Simulation summary

HISS run on NaLiZnSe2 [C2/m], (110) facet, 3.8 Å slab finished: calculated lowest direct bandgap = 3.889 eV
r²SCAN run on TiTaW [P3m1], (11-20) surface, 11.3 Å film finished: near-Fermi-level density of states (DOS, window half-width ≈ 0.2 eV) = 1.085 states/eV per atom
GGA-PBEsol run on Ba4MgAg2 [P63/mmc], neutral Mg-on-Ag antisite, 42-atom cell, from the pure elements finished: energy of formation = 0.5 eV
r²SCAN run on Sr6SiSn2 [P31m] finished: length of lattice vector a = 8.734 Å, lattice parameter c = 5.010 Å
GGA-PBEsol run on Nb4AlC3 MAX phase, Cd_{Al} center, 16.7% Cd-doped finished: near-Fermi-level density of states (DOS, window half-width ≈ 0.4 eV) = 0.263 states/eV per atom
HISS run on V5Mo3 [P4/mmm], (110) facet, 8.5 Å slab (remark: doubtful: it includes the strain energy of another functional's geometry) finished: surface energy per unit area = 2.9 J/m²
GGA-PBEsol run on Fe4PdNi7 [P-1], V_{Fe}⁰ center (next to 3 Fe and 9 Ni), periodic cell with 24 atoms finished: near-Fermi-level density of states (DOS, window half-width ≈ 0.4 eV) = 1.030 states/eV per atom, spin polarisation near the Fermi level = -54.37 %, net magnetic moment of the simulation cell (spin only) = 28.43 μ_B, maximum spin magnetic moment on a single atom = 2.813 μ_B
optB88-vdW run on SrMgIrGe2 [I-4m2], neutral Ge-on-Ir antisite, 25-atom cell, from the pure elements (remark: doubtful: it includes the strain energy of another functional's geometry) finished: energy of formation = 0.4 eV
HSE run on KMgSbCl6 [P312], (11-20) surface, 13.4 Å film finished: calculated band-gap energy = 4.3 eV
GGA-PBEsol run on HfZr3P3O [Immm] (remark: doubtful: the cell and its end members may not have kept one structure) finished: mixing energy relative to Zr4P3O and Hf4P3O in the Cmmm structure = -4.445 meV per atom
LDA run on Rb2PdO2 [Immm], (010) facet, 9.2 Å slab finished: EA = 2.8 eV
HSE run on Sr4Sn2Bi5 [P2/m], (100) surface, 16.0 Å film (remark: doubtful: it includes the strain energy of another functional's geometry) finished: surface energy per unit area = 0.5 J/m²